First-principles data

Task: estimate the r2SCAN result for Ir2PtNiAl2 (space group P4mm, #99) (lattice fixed to that of Co2PtNiAl2) (remark: without LO-TO splitting).
Answer: highest-frequency Γ mode without LO–TO splitting 453 cm^-1

Task: estimate the HSE06 result for Cs2BiOF5 (space group I4mm, #107) (remark: without LO-TO splitting).
Answer: highest-frequency Γ mode without LO–TO splitting 700 cm^-1

Task: estimate the r²SCAN+D3(BJ)-ATM result for RbAgBr2 (space group P4/nmm) (remark: without LO-TO splitting).
Answer: highest-frequency Γ mode without LO–TO splitting 170 cm^-1

Task: estimate the r2SCAN result for Pb2STe (space group I-42d) (remark: without LO-TO splitting).
Answer: highest-frequency Γ mode without LO–TO splitting 184 cm^-1

Q: What does HSE06 give for WAl5 (space group R32, #155) (ε_[1-100] = +1.2%, uniaxial) (remark: without LO-TO splitting)?
A: The highest-frequency Γ mode without LO–TO splitting is 410 cm^-1.

Q: What does HSE03 give for Rh4Ni (space group I4/m, #87) (remark: without LO-TO splitting)?
A: The highest-frequency Γ mode without LO–TO splitting is 225 cm^-1.

Task: estimate the PBEsol result for Ga2STe2 (space group Imm2, #44) (remark: without LO-TO splitting).
Answer: highest-frequency Γ mode without LO–TO splitting 359 cm^-1

Task: estimate the PBEsol result for NbW2AlN4 (space group P3m1, #156) (remark: without LO-TO splitting).
Answer: highest-frequency Γ mode without LO–TO splitting 753 cm^-1

Task: estimate the r2SCAN result for Sc3In2GaN6 (space group P-3m1, #164) (remark: without LO-TO splitting).
Answer: highest-frequency Γ mode without LO–TO splitting 647 cm^-1

Task: estimate the PET-OMAD-S (machine-learned potential) result for γ-MoC (space group P-6m2) (+3% biaxial strain in the (10-10) plane) (remark: without LO-TO splitting).
Answer: highest-frequency Γ mode without LO–TO splitting 538 cm^-1

Q: What does PBEsol give for Nb3MoAl2C2 (space group P3m1) (remark: without LO-TO splitting)?
A: The highest-frequency Γ mode without LO–TO splitting is 658 cm^-1.

Q: What does PBEsol give for KTlGeCl6 (space group F-43m, #216) (remark: without LO-TO splitting)?
A: The highest-frequency Γ mode without LO–TO splitting is 312 cm^-1.

Q: What does PBEsol give for Sr3SeTe2 (space group P-3m1) (remark: without LO-TO splitting)?
A: The highest-frequency Γ mode without LO–TO splitting is 165 cm^-1.

Task: estimate the PET-OMAD-S (machine-learned potential) result for In3B2P2Sb3 (space group R3m) (remark: without LO-TO splitting).
Answer: highest-frequency Γ mode without LO–TO splitting 520 cm^-1

Q: What does Hartree-Fock give for LiScNiSi (space group F-43m, #216) (+2.4% (001) biaxial strain, out-of-plane dimension fixed) (remark: without LO-TO splitting)?
A: The highest-frequency Γ mode without LO–TO splitting is 413 cm^-1.

Task: estimate the PET-MAD-S 1.6 (machine-learned potential) result for PbSi3Ge4 (space group R3m) (-2.25% biaxial strain in the (0001) plane, other dimensions held) (remark: without LO-TO splitting).
Answer: highest-frequency Γ mode without LO–TO splitting 410 cm^-1